DFT results

1. the reaction Ir(EtCp)(CO)2* + H* → Ir(CO)2* + EtCpH* on Ir(111), EtCpH: 1-ethylcyclopentadiene: rev-vdW-DF2 (remark: the saddle is only one stage's, and another may be higher; DFT didn't follow the whole path) TS Ir···C distance (bond cleavage) 2.31 angstrom, d(C–H) at the transition state for the incipient bond 1.13 angstrom, imaginary frequency of the transition state (magnitude, rigid slab) 130 cm⁻¹, total net Bader charge of the adsorbed species in the TS geometry -0.32 e, ΔZPE‡ (forward) 0.02 eV